Calculated properties

Within optB88-vdW//rev-vdW-DF2, the reaction SiHOH* → OH* + SiH* on Ru(10-15) (remark: not checked against measurements) is found to have a reaction energy relative to isolated adsorbed species, without coadsorbate interactions of -0.67 eV.

the bond scission of adsorbed CH$_3$C(C)O that gives CH$_2$C(C)O* and H* on molybdenum (321) was studied in r2SCAN+rVV10//rev-vdW-DF2 (remark: not checked against measurements), where its reaction energy relative to isolated adsorbed species, without coadsorbate interactions equals -0.22 eV.

The etch step H(g) → H (on its neighbour Si), with the surface's Si-Si parted (the first reaction of H• near the Ge-Si back bond of (*Si)2(*SiH)GeH; Ge in place of the reacting Si atom) on Si(100)-(2×1):H with one H on each dimer atom (surface unit cell of 1.18 nm²) was studied in HSE06-D3(BJ)//r2SCAN+rVV10 with a CCSD(T) cluster correction (remark: not checked against measurements), where its product energy with respect to the separated reactants equals -0.91 eV.

Within r2SCAN+rVV10, the reaction SiMe3(NMe2) → C5H14NSi* + H* (by C-H scission; SiMe3(NMe2) = (dimethylamino)trimethylsilane) on NiSi(010) without adsorbates, in the Pnma convention that takes b as the shortest axis (1.13 nm² surface unit cell) (remark: not checked against measurements; the slab has a lower form) is found to have an energy of the adsorbed products relative to the separated reactants, with surface annealing of -1.09 eV.

the HI* + O* -> OH* + I* step on the W(110) slab was studied in optB88-vdW//rev-vdW-DF2 (remark: not checked against measurements), where its reaction energy relative to isolated adsorbed species, without coadsorbate interactions equals -1.10 eV.

The reaction MoO2Cl2 → MoO2Cl* + Cl* on clean TiSi$_2$(001) with the C54 structure (1.57 nm² surface unit cell) was studied in r2SCAN+rVV10 (remark: not checked against measurements; other bonds change too; the slab has a lower form), where its adsorbed-product state energy with respect to the isolated reactants equals -5.48 eV.

Within RPBE//rev-vdW-DF2, the reaction Ti(N(CH3)2)2NCl* → Ti(N(CH3)2)2Cl* + N* on N/Ti-terminated TiN(100) (remark: this method puts whole depositions too far uphill) is found to have a reaction energy relative to isolated adsorbed species, without coadsorbate interactions of 2.65 eV.

Within r2SCAN+rVV10//rev-vdW-DF2, *WOI$_3$ → *WI$_3$ + *O on t-WSi$_2$(112) (tetragonal phase, Si-terminated) (remark: this method puts whole depositions too far uphill; the surface itself rearranges) is found to have a reaction energy relative to isolated adsorbed species, without coadsorbate interactions of -1.05 eV.

the bond scission of adsorbed Nb(CH$_3$)$_3$ that gives Nb(CH$_3$)$_2$* and CH$_3$* on the Si-terminated (10$\bar{1}$2) surface of NbSi$_2$ was studied in rev-vdW-DF2 (remark: this method puts whole depositions too far uphill; the surface itself rearranges; a bond is so stretched that an adsorbate may be little more than its pieces), where its reaction energy relative to isolated adsorbed species, without coadsorbate interactions equals -0.83 eV.

The reaction Ru(PhEt)(Et-chd) → RuC8H12(H)* + C8H10* (addition of the surface's N-H to its Et-chd ligand and its Ru, with what it took from the surface in brackets, in which further bonds part too; Ru(PhEt)(Et-chd) = (1-ethyl-1,4-cyclohexadiene)(ethylbenzene)ruthenium) on beta-Si$_3$N$_4$ (0001) with 6.0 OH and 6.0 NH groups per nm² (1.50 nm² surface unit cell) was studied in r2SCAN+rVV10 (remark: not checked against measurements; other bonds change too; the path runs on past a lower product; the slab has a lower form), where its adsorbed-product state energy with respect to the isolated reactants equals 0.79 eV.

CH$_2$C(O)CHC(CH$_2$)O(ads) → CH$_2$C(CH)O(ads) + CH$_2$CO(ads) on Ni(111) was studied in RPBE//rev-vdW-DF2 (remark: not checked against measurements), where its reaction energy relative to isolated adsorbed species, without coadsorbate interactions equals 0.82 eV.

Within ωB97M-V//r2SCAN+rVV10, the reaction [C2F3O2]* + Mo(CO)6 → [C2F3O2]Mo(CO)5* + CO at a full inhibitor layer of CF3COOH (bound by CF3COOH + OH* → C2O2F3* + H2O; 3.4 per nm²), less one molecule per cell, on amorphous SiO$_2$ with 4.1 OH/nm² (1.45 nm² surface unit cell) (remark: not checked against measurements; one patch of a glass that a learned potential made; the separated products may be too high; the slab has a lower form) is found to have an overall reaction energy, separated reactants to separated products of 0.71 eV.

Within RPBE//rev-vdW-DF2, the reaction AlH2Cl* → AlH2* + Cl* on Al-terminated θ-CuAl2(001) (remark: this method puts whole depositions too far uphill) is found to have a reaction energy relative to isolated adsorbed species, without coadsorbate interactions of 0.02 eV.

The reaction Ge-S + HF → Ge-F + H-S of one molecule with one Ge-S bond in GeS$_2$ in non-crystalline form (attack at the Ge of one GeS4 unit, 2.23 Å bond taken as typical, leaving S shared by 2 Ge with a bridging angle of 109°) was studied in r2SCAN on r2SCAN+rVV10 geometries (remark: the same calculation in r2SCAN+rVV10 missed its lab check on reaction energies; a learned potential made the glass), where its energy change on reaction, starting from the free gas and the gas-free glass (negative when favoured) equals 0.33 eV.

the elementary step Mo(NH$_2$)F$_2$* → Mo(NH$_2$)F* + F* on β-Mo$_2$N(001) (Mo/N termination) was studied in RPBE//rev-vdW-DF2 (remark: this method puts whole depositions too far uphill), where its reaction energy relative to isolated adsorbed species, without coadsorbate interactions equals 0.02 eV.

Within RPBE//rev-vdW-DF2, the reaction AlH3* + NiCl2* → AlH3Cl* + NiCl* on Al/Ni-terminated NiAl(110) (remark: this method puts whole depositions too far uphill) is found to have a reaction energy relative to isolated adsorbed species, without coadsorbate interactions of -0.54 eV.